- Ta₃CrTi₂C₆ in C2/m, neutral V(Ta) (site 1 of 2), 24 atoms per supercell, pure elements as reference: optPBE-vdW (remark: doubtful: it includes the strain energy of another functional's geometry) defect formation energy 5.18 eV
- Zn₂MgCaSe₄ in Amm2: PBEsol energy of formation -0.99 eV/atom
- ordered Cd₀.₆₂₅Zn₀.₃₇₅S₀.₈₇₅Se₀.₁₂₅ in P3m1, neutral V(Cd) (site 3 of 5), 48 atoms per supercell, pure elements as reference: HSE06 (remark: doubtful: it includes the strain energy of another functional's geometry) defect formation energy 4.94 eV
- Mg12In3Bi in P4/mmm: r²SCAN (remark: doubtful) density of states within about 0.4 eV of the Fermi level 0.350 states/eV per atom
- (010)-oriented SnPb₃Se₂Te₂ surface in Cm, d_slab = 6.6 Å: HISS electron affinity 3.90 eV
- SnCa₃ in P6₃/mmc, neutral V(Sn), supercell size: 24 atoms, chemical potential limit: Sn-rich: PBEsol defect formation energy 3.81 eV
- Ba2LaRuO6 in R-3, Nb substituting for Ba, 1 in 8: r²SCAN (remark: not the ground state) net spin moment of the cell 9 μB, largest spin moment on one atom 1.530 μB
- keithconnite (Pd₂₀Te₇), Cu(Pd) (site 3 of 4), 1 out of 20: r2SCAN+rVV10 density of states within about 0.4 eV of the Fermi level 0.425 states/eV per atom
- rutile tungsten(IV) oxide: r²SCAN density of states within about 0.4 eV of the Fermi level 0.297 states/eV per atom
- ordered Mg₀.₃₇₅Cd₀.₁₂₅Zn₀.₅S in P3m1, neutral Cd(Zn) (site 4 of 4), 64 atoms per supercell, pure elements as reference: PBEsol defect formation energy 0.37 eV
- (101̄0)-oriented ThNa₂F₆ surface in P321, d_slab = 5.2 Å: r²SCAN theoretical band gap 7.05 eV
- WMnGa₂O₈ in Cmmm, neutral Hᵢ, 24-atom supercell: HSE06 (remark: doubtful: the run may have ended in a false, metastable or unconverged electronic or spin state) theoretical widest gap near the Fermi level 2.197 eV, theoretical gap between filled and empty levels 2.197 eV, net spin moment of the cell 5 μB, largest spin moment on one atom 2.907 μB
- (100)-oriented Cs₂Te₃ surface in Immm, d_slab = 8.8 Å: LAK ionization energy 3.48 eV
- Zr2Pd2Cu2GaIn in P-4m2: r²SCAN density of states within about 0.4 eV of the Fermi level 0.410 states/eV per atom
- InAuBa₂O₄ in P4/mmm, Co(Au), 1 out of 4: PBEsol net spin moment of the cell 2 μB, largest spin moment on one atom 1.697 μB
- ordered Zr₀.₅Ti₀.₅SeTe in Pm: r2SCAN+D3(BJ) theoretical band gap 0.00 eV